Computed values

Compound & Case & Theory & Remark & Energy difference between final and initial states, E$_f$ − E$_i$ [eV] \\
\hline
intact Si-O bond near the HfSiO$_4$/Si interface on the (001) face & 0.1 Å into the Si from interface 1, the upper (001) face of Si against HfSiO4, total charge 0, reaction: among the atoms of Si-O + H2O, a step that breaks O-H and forms Si-O and O-H & r2SCAN+rVV10 & one path at one site in one model; not checked against measurements & 1.24 \\